1. Sc2SbTe [P4/mmm, tetragonal]: r2SCAN+rVV10 dNN(Sc–Sb) 2.93 Å, dNN(Sc–Te) 2.93 Å
2. Sc-Mg-Ru-Ga compound Sc4MgRuGa2 [R-3m, rhombohedral]: r²SCAN mean Bader effective charge QB of Sc 1.38 e, mean Bader effective charge QB of Mg 1.17 e, mean Bader effective charge QB of Ru -2.19 e, mean Bader effective charge QB of Ga -2.24 e
3. Cs4PaSe4 (cesium protactinium selenide) [I-42m, tetragonal]: r2SCAN+rVV10 dNN(Pa–Se) 2.71 Å, dNN(Cs–Se) 3.60 Å
4. Cd2PdBr8 (cadmium palladium bromide) [C2/m, monoclinic]: r2SCAN+rVV10 shifted to the HSE06 gap principal index of refraction at λ = 589 nm with vibration direction 25° from c 4.02, index of refraction at 589 nm along a principal axis tilted 21° from a 3.02, real part of the refractive index for E ∥ b at 589 nm 4.94
5. RbBaPaS4 (rubidium barium protactinium sulfide) [I4mm, tetragonal]: r2SCAN+rVV10 mean Bader effective charge QB of Rb 0.83 e, mean Bader effective charge QB of Ba 1.56 e, mean Bader effective charge QB of Pa 2.32 e, mean Bader effective charge QB of S -1.18 e
6. Ti-Nb-Mo compound TiNbMo2 [P4/mmm, tetragonal]: r²SCAN unscreened intraband plasma energy 7.84 eV, minimum unscreened plasma energy over polarizations 7.74 eV, lowest plasmon energy 11.07 eV, −ε1/ε2 at 633 nm 0.14, solar absorptivity of the opaque material 31 %, T_vis of a 10 nm film 21 %
7. Sc-Mg-Ru-Ir compound Sc5Mg2RuIr2 [P4/mbm, tetragonal]: r²SCAN density of states at the Fermi level with spin-orbit coupling 0.87 per eV per atom, cohesive energy Ec including the spin-orbit interaction 4.77 eV/atom
8. FeScIrO6 (iron scandium iridium oxide) [P-31c, trigonal]: r2SCAN+U net spin moment 0.22 μ_B/atom